First-principles data

According to r²SCAN, the (112) surface of LiAl3 in I4/mmm has a work function of 3.90 eV.
At the r2SCAN+rVV10 level, Nd11As12Se11 in C2/m shows a volume of 24.1 Å³ per atom.
According to r²SCAN, Y10HfN12 in I4mm has a bulk modulus under hydrostatic pressure of 155 GPa and a highest vibration at Γ, without the longitudinal shift of 2145 cm⁻¹.
At the r²SCAN level, a H interstitial defect (H_i) in CaPd2As2 in Pccn shows a binding energy of one added H atom of -0.78 eV, a volume that one added H atom takes up of 5.8 Å³ and a change of the cell's net moment with one H atom added of 0.00 μB.
At the r2SCAN+rVV10 level, Ba2La2Sb3 in I213 shows a volume of 35.9 Å³ per atom.
At the a learned potential level, Hf2FeCo5B2 in P4/mbm (pair: Fe Hf) shows a cost of the cheapest exchange of two atoms by a learned potential, in cells that it relaxed and DFT didn't of 1.23 eV and a height of the lowest other order in the smallest cells, or in any if it lies clearly below the crystal, by a learned potential, in cells that it relaxed and DFT didn't of 63 meV per atom.
At the r²SCAN level, Tl2OsO5 in P6_3/m shows a formation energy of -1.02 eV per atom.
At the GGA-PBEsol level, LaNiZn in P-62m shows a bulk modulus of 80 GPa.